Simulation summary

1. the reaction RhCl(CO)* → RhCl* + CO* on Rh(111) precovered with 7.9 O per nm², 1.01 nm² cell: RPBE//rev-vdW-DF2 (remark: the barrier may be too high, as the path starts above the reactants' lowest state; the layer rearranges into a higher form than its reference, and a lower one may exist; the search may have missed a lower arrangement of the layer) ETS(covered) − ETS(clean), both relative to the gas phase 2.34 eV
2. reaction MoH2Cp2* + H* → MoHCp2* + H2* on Mo(110) precovered with 4.6 H per nm², periodic surface cell of 1.75 square nanometres: RPBE//rev-vdW-DF2 (remark: only an estimate, as no saddle converged; the clean surface's value is doubtful; the clean surface's cell may differ in width) ETS(covered) − ETS(clean), both relative to the gas phase -0.39 eV
3. the reaction Ru(dmbd)(CO)3* + O* → Ru(CO)3* + CH3C(CH2)C(CH2)(CH3)O* on Ru(0001) precovered with 5.0 O per nm², 1.59 nm² cell, dmbd: 2,3-dimethylbutadiene: r2SCAN+rVV10//rev-vdW-DF2 (remark: the same calculation in rev-vdW-DF2 missed its lab check on clean surfaces' barriers; only an estimate, as no saddle converged; the clean surface's cell may differ in width; the clean surface's value is doubtful) ETS(covered) − ETS(clean), both relative to the gas phase 2.74 eV